{"formula": "Ru(0001), with a quarter layer of O in hcp hollows (2×2) versus amorphous SiO2 with 4.1 OH per nm²", "case": "initial uptake of HfCl4 with no inhibitor, precursor at 10 Pa", "xc": "transition-state theory on optB88-vdW//r2SCAN+rVV10 (no better than guessing on published processes)", "remark": "r2SCAN+rVV10 missed its lab check on sticking probabilities; first steps on ideal surfaces, not a film's selectivity; one patch of a glass that a learned potential made; the slab has a lower form; this approach missed its lab check on selectivity; uptake on O-covered Ru may be too high", "log10 of the uptake rate on O-covered Ru over that on SiO2 (150 °C)": 0.0, "log10 of the uptake rate on O-covered Ru over that on SiO2 (250 °C)": 0.0, "log10 of the uptake rate on O-covered Ru over that on SiO2 (350 °C)": 0.1}
{"formula": "a-SiBCN (8 at.% H, Si₂₈B₂₄N₅₄C₈H₁₀ supercell)", "case": "reaction B-C + HF → B-F + H-C of one molecule with one B-C bond, lowest found in a search over such bonds", "xc": "r2SCAN+rVV10", "remark": "this method missed its lab check on reaction energies; the glass is a bond-switching model; this glass's gap and easiest reactions may be those of defects", "net reaction energy E_rxn (reference: molecule in vacuum and empty glass matrix, negative values favorable) [eV]": -2.40}
{"formula": "amorphous InGaZnO4", "case": "O atom (bonded to 2 In and 1 Ga; 3.44 Å from the defect) at interstitial H (charge -1; as H on metal; nearest metals Zn at 1.7 Å, Ga at 1.7 Å, Ga at 3.1 Å, In at 3.4 Å and In at 3.4 Å)", "xc": "HSE06 on r2SCAN geometries", "remark": "such values missed their lab check; a learned potential made the glass; usually not the lowest form at this charge; includes a lasting rearrangement of the glass", "C_Q (e²qQ/h) of ¹⁷O [MHz]": 5.89}
{"formula": "ZrO₂ in the antipolar Pbca structure, dual-substituted on the cation sublattice with 3.12% Sc and 3.12% Nb", "case": "stress-free, one quasi-random Zr30ScNbO64 cell", "xc": "HSE06 on r2SCAN+rVV10 geometries", "remark": "not checked against measurements", "highest occupied level relative to that of the polar Pca2_1 phase, aligned at the anions [eV]": -0.12, "ΔE_CBM vs polar Pca21 phase (anion alignment) [eV]": -0.06}